{"compound": "InBiTe", "space_group": "Pnma", "system": "point defect V_Te", "method": "the study of a defect in HSE06 (with r2SCAN+rVV10's lattice and size correction)", "defect acceptor ionization energy E_A − E_V calculated with HSE06 [eV]": 0.70, "distance of the deepest charge transition level from the closer band edge, calculated with HSE06 [eV]": 0.31}
{"compound": "Nb₃RbO₈", "space_group": "P2₁/m", "system": "point defect F_O", "method": "the study of a defect in HSE06 (on r2SCAN's structures)", "defect acceptor ionization energy E_A − E_V calculated with HSE06 [eV]": 4.38, "distance of the deepest charge transition level from the closer band edge, calculated with HSE06 [eV]": 0.67, "HSE06 dopant donor ionization energy E_C − E_D [eV]": 0.67}
{"compound": "layered hexagonal MoMgN₂", "system": "point defect V_N", "method": "the study of a defect in HSE06 (with r2SCAN's lattice and size correction)", "defect acceptor ionization energy E_A − E_V calculated with HSE06 [eV]": 0.43, "HSE06 energy separation between the deepest anion vacancy level and the nearer band edge [eV]": 0.43, "donor ionisation energy E_C − E_D calculated with HSE06 [eV]": 1.05}
{"compound": "ordered CuGaTe₁.₅S₀.₅", "space_group": "C2", "system": "point defect Hᵢ", "method": "the study of a defect in HSE06 (with r2SCAN+rVV10's lattice and size correction)", "defect acceptor ionization energy E_A − E_V calculated with HSE06 [eV]": 0.68, "distance of the deepest charge transition level from the closer band edge, calculated with HSE06 [eV]": 0.68, "HSE06 donor ionisation energy of interstitial hydrogen (level below E_C) [eV]": 0.88, "HSE06 formation energy of H_i⁺ at the VBM (H₂ gas reference) [eV]": 1.45}
{"compound": "KNaPrNbO5", "space_group": "P4/nmm", "system": "K vacancy", "method": "the study of a defect in HSE06 (on r2SCAN's structures)", "remark": "4f levels left out", "defect acceptor ionization energy E_A − E_V calculated with HSE06 [eV]": 0.71, "distance of the deepest charge transition level from the closer band edge, calculated with HSE06 [eV]": 0.71}
{"compound": "ordered GeSe₀.₂₅S₀.₇₅", "space_group": "P1̄", "system": "point defect Fe_Ge", "method": "the study of a defect in HSE06 (in r2SCAN+rVV10's lattice)", "defect acceptor ionization energy E_A − E_V calculated with HSE06 [eV]": 1.40, "distance of the deepest charge transition level from the closer band edge, calculated with HSE06 [eV]": 0.24}
{"compound": "Al₃Sm₅BaSi₉ON₂₀", "space_group": "P1", "system": "point defect Hᵢ", "method": "the study of a defect in HSE06 (with r2SCAN's lattice and size correction)", "remark": "4f levels left out", "defect acceptor ionization energy E_A − E_V calculated with HSE06 [eV]": 1.98, "distance of the deepest charge transition level from the closer band edge, calculated with HSE06 [eV]": 1.98, "HSE06 donor ionisation energy of interstitial hydrogen (level below E_C) [eV]": 2.06, "HSE06 formation energy of H_i⁺ at the VBM (H₂ gas reference) [eV]": -0.56}
{"compound": "LiCN₅H₂", "space_group": "P2₁/c", "system": "point defect O_N", "method": "the study of a defect in HSE06 (on r2SCAN+rVV10's structures)", "defect acceptor ionization energy E_A − E_V calculated with HSE06 [eV]": 3.01, "distance of the deepest charge transition level from the closer band edge, calculated with HSE06 [eV]": 2.48, "HSE06 dopant donor ionization energy E_C − E_D [eV]": 2.48}
{"compound": "ordered GeSe₀.₈₇₅S₀.₁₂₅", "space_group": "P1̄", "system": "point defect Co_Ge", "method": "the study of a defect in HSE06 (with r2SCAN+rVV10's lattice and size correction)", "defect acceptor ionization energy E_A − E_V calculated with HSE06 [eV]": 0.95, "distance of the deepest charge transition level from the closer band edge, calculated with HSE06 [eV]": 0.48}
{"compound": "CdZn4Te4Se", "space_group": "Imm2", "system": "F on Te's site", "method": "the study of a defect in HSE06 (with r2SCAN+rVV10's lattice and size correction)", "defect acceptor ionization energy E_A − E_V calculated with HSE06 [eV]": 1.36, "distance of the deepest charge transition level from the closer band edge, calculated with HSE06 [eV]": 0.68, "HSE06 fluorine donor ionization energy [eV]": 0.68}
{"compound": "FeSi-type RuSi", "system": "point defect V_Ru", "method": "a hydrogen-like model (on r2SCAN's band mass)", "remark": "a hydrogen-like estimate", "defect acceptor ionization energy E_A − E_V calculated with HSE06 [eV]": 0.01, "distance of the deepest charge transition level from the closer band edge, calculated with HSE06 [eV]": 0.04}
{"compound": "ordered BeSnAs₀.₅P₁.₅", "space_group": "C2", "system": "point defect Nb_Sn", "method": "the study of a defect in HSE06 (with r2SCAN's lattice and size correction)", "defect acceptor ionization energy E_A − E_V calculated with HSE06 [eV]": 0.85, "distance of the deepest charge transition level from the closer band edge, calculated with HSE06 [eV]": 0.63, "HSE06 niobium donor ionization energy [eV]": 1.27}
{"compound": "Mg2TeSe", "space_group": "R3m", "system": "Cu on Mg's site", "method": "the study of a defect in HSE06 (in r2SCAN+rVV10's lattice)", "defect acceptor ionization energy E_A − E_V calculated with HSE06 [eV]": 0.94, "distance of the deepest charge transition level from the closer band edge, calculated with HSE06 [eV]": 0.94}
{"compound": "ordered BeGeAs₁.₅P₀.₅", "space_group": "C2", "system": "vanadium substitutional on germanium", "method": "the study of a defect in HSE06 (with r2SCAN's lattice and size correction)", "defect acceptor ionization energy E_A − E_V calculated with HSE06 [eV]": 0.07, "distance of the deepest charge transition level from the closer band edge, calculated with HSE06 [eV]": 0.07}
{"compound": "β-TaON", "system": "point defect Hᵢ", "method": "the study of a defect in HSE06 (with r2SCAN+rVV10's lattice and size correction)", "defect acceptor ionization energy E_A − E_V calculated with HSE06 [eV]": 2.88, "distance of the deepest charge transition level from the closer band edge, calculated with HSE06 [eV]": 0.26, "HSE06 donor ionisation energy of interstitial hydrogen (level below E_C) [eV]": 0.26, "HSE06 formation energy of H_i⁺ at the VBM (H₂ gas reference) [eV]": -0.77}
{"compound": "matlockite-type SrIF", "system": "point defect La_Sr", "method": "the study of a defect in HSE06 (with r2SCAN+rVV10's lattice and size correction)", "defect acceptor ionization energy E_A − E_V calculated with HSE06 [eV]": 5.31, "distance of the deepest charge transition level from the closer band edge, calculated with HSE06 [eV]": 1.10, "HSE06 dopant donor ionization energy E_C − E_D [eV]": 1.10}
{"compound": "LaAl3O6", "space_group": "C2/c", "system": "Si on Al's site", "method": "the study of a defect in HSE06 (with r2SCAN's lattice and size correction)", "defect acceptor ionization energy E_A − E_V calculated with HSE06 [eV]": 4.65, "distance of the deepest charge transition level from the closer band edge, calculated with HSE06 [eV]": 1.06, "HSE06 dopant donor ionization energy E_C − E_D [eV]": 1.06}
{"compound": "BiErO₃", "space_group": "R3c", "system": "point defect Zr_Er", "method": "the study of a defect in HSE06 (with r2SCAN's lattice and size correction)", "remark": "4f levels left out", "defect acceptor ionization energy E_A − E_V calculated with HSE06 [eV]": 3.52, "distance of the deepest charge transition level from the closer band edge, calculated with HSE06 [eV]": 0.89, "HSE06 dopant donor ionization energy E_C − E_D [eV]": 0.89}
{"compound": "Si₂ON₂", "space_group": "Cmc2₁", "system": "point defect F_O", "method": "the study of a defect in HSE06 (with r2SCAN+rVV10's lattice and size correction)", "defect acceptor ionization energy E_A − E_V calculated with HSE06 [eV]": 3.91, "distance of the deepest charge transition level from the closer band edge, calculated with HSE06 [eV]": 2.74, "HSE06 dopant donor ionization energy E_C − E_D [eV]": 2.74}
{"compound": "ordered Hg₀.₅Cd₀.₅Te₀.₅S₀.₅", "space_group": "R3m", "system": "point defect Na_Hg", "method": "a hydrogen-like model (on r2SCAN+rVV10's band mass)", "remark": "a hydrogen-like estimate", "defect acceptor ionization energy E_A − E_V calculated with HSE06 [eV]": 0.05, "distance of the deepest charge transition level from the closer band edge, calculated with HSE06 [eV]": 0.05}
{"compound": "ordered CdTe₀.₈₇₅Se₀.₁₂₅", "space_group": "F4̄3m", "system": "point defect F_Te", "method": "the study of a defect in HSE06 (with r2SCAN+rVV10's lattice and size correction)", "defect acceptor ionization energy E_A − E_V calculated with HSE06 [eV]": 1.37, "distance of the deepest charge transition level from the closer band edge, calculated with HSE06 [eV]": 0.03, "HSE06 fluorine donor ionization energy [eV]": 0.03}
{"compound": "ZnH₂C₄O₄", "space_group": "C2/c", "system": "point defect Cu_Zn", "method": "the study of a defect in HSE06 (with r2SCAN's lattice and size correction)", "defect acceptor ionization energy E_A − E_V calculated with HSE06 [eV]": 3.98, "distance of the deepest charge transition level from the closer band edge, calculated with HSE06 [eV]": 0.79}
{"compound": "Zn4TeSe3", "space_group": "R3m", "system": "Co on Zn's site", "method": "the study of a defect in HSE06 (in r2SCAN+rVV10's lattice)", "defect acceptor ionization energy E_A − E_V calculated with HSE06 [eV]": 1.51, "distance of the deepest charge transition level from the closer band edge, calculated with HSE06 [eV]": 0.05}
{"compound": "ordered InSb₀.₁₂₅As₀.₈₇₅", "space_group": "F4̄3m", "system": "point defect Mn_In", "method": "the study of a defect in HSE06 (with r2SCAN+rVV10's lattice and size correction)", "defect acceptor ionization energy E_A − E_V calculated with HSE06 [eV]": 0.16, "distance of the deepest charge transition level from the closer band edge, calculated with HSE06 [eV]": 0.09}
{"compound": "Sc₂K₂B₂TeO₁₀", "space_group": "P2₁/c", "system": "point defect Si_B", "method": "the study of a defect in HSE06 (on r2SCAN's structures)", "defect acceptor ionization energy E_A − E_V calculated with HSE06 [eV]": 3.72, "distance of the deepest charge transition level from the closer band edge, calculated with HSE06 [eV]": 1.45, "HSE06 dopant donor ionization energy E_C − E_D [eV]": 1.45}
{"compound": "Bi₂Ge₂S₅", "space_group": "P3̄m1", "system": "point defect V_Ge", "method": "the study of a defect in HSE06 (in r2SCAN+rVV10's lattice)", "defect acceptor ionization energy E_A − E_V calculated with HSE06 [eV]": 0.12, "distance of the deepest charge transition level from the closer band edge, calculated with HSE06 [eV]": 0.12}
{"compound": "Er4Zr3O12", "space_group": "P-1", "system": "Sn on Er's site", "method": "the study of a defect in HSE06 (with r2SCAN's lattice and size correction)", "remark": "4f levels left out", "defect acceptor ionization energy E_A − E_V calculated with HSE06 [eV]": 3.86, "distance of the deepest charge transition level from the closer band edge, calculated with HSE06 [eV]": 2.02, "HSE06 dopant donor ionization energy E_C − E_D [eV]": 2.02}
{"compound": "Ag₆SiO₈S", "space_group": "I4₁/amd", "system": "point defect Fᵢ", "method": "the study of a defect in HSE06 (with r2SCAN's lattice and size correction)", "defect acceptor ionization energy E_A − E_V calculated with HSE06 [eV]": 0.11, "distance of the deepest charge transition level from the closer band edge, calculated with HSE06 [eV]": 0.11}
{"compound": "ordered Hf₀.₂₅Zr₀.₇₅O₂", "space_group": "P1", "system": "point defect Nb_Zr", "method": "the study of a defect in HSE06 (on r2SCAN's structures)", "defect acceptor ionization energy E_A − E_V calculated with HSE06 [eV]": 4.21, "distance of the deepest charge transition level from the closer band edge, calculated with HSE06 [eV]": 1.90, "HSE06 dopant donor ionization energy E_C − E_D [eV]": 1.90}
{"compound": "Cs2Li2ZrS4", "space_group": "C222", "system": "interstitial H", "method": "the study of a defect in HSE06 (on r2SCAN+rVV10's structures)", "defect acceptor ionization energy E_A − E_V calculated with HSE06 [eV]": 2.26, "distance of the deepest charge transition level from the closer band edge, calculated with HSE06 [eV]": 1.66, "HSE06 donor ionisation energy of interstitial hydrogen (level below E_C) [eV]": 1.66}
{"compound": "ZnAlSbTe", "space_group": "R3m", "system": "La on Zn's site", "method": "the study of a defect in HSE06 (with r2SCAN+rVV10's lattice and size correction)", "defect acceptor ionization energy E_A − E_V calculated with HSE06 [eV]": 2.03, "distance of the deepest charge transition level from the closer band edge, calculated with HSE06 [eV]": 0.41, "HSE06 lanthanum donor ionization energy [eV]": 0.41}
{"compound": "W₂CuDyO₈", "space_group": "P1̄", "system": "point defect Nb_W", "method": "the study of a defect in HSE06 (with r2SCAN's lattice and size correction)", "remark": "4f levels left out", "defect acceptor ionization energy E_A − E_V calculated with HSE06 [eV]": 0.68, "distance of the deepest charge transition level from the closer band edge, calculated with HSE06 [eV]": 0.68}